Simulation summary

La$_{2}$FeAlO$_{6}$ (space group I4/m), neutral vacant Fe site (VFe), calculated in a cell of 40 atoms | DFT-r2SCAN (remark: not the ground state) | net spin moment of the cell 12 μB | largest spin moment on one atom 3.689 μB
GaAlPSb (space group P2/m), neutral Ga antisite on the P site (GaP), 32-atom cell, μ$_{i}$ = μ$_{i}$(pure element) | DFT-PBEsol | defect formation energy 0.74 eV
Y$_{4}$AgZn (space group P4/mmm), (110) surface plane, film 10.0 angstroms in thickness | DFT-PBEsol | surface energy 1.03 J/m²
RbMgSbBr$_{6}$ (space group P312), (11$\bar{2}$0) surface plane, film 14.1 angstroms in thickness | PET-OMat-S (machine-learned potential) | surface energy 0.11 J/m²